[PBE+U] RbMnPbF7 in Cmcm, #63: volume = 16.4 Å³/atom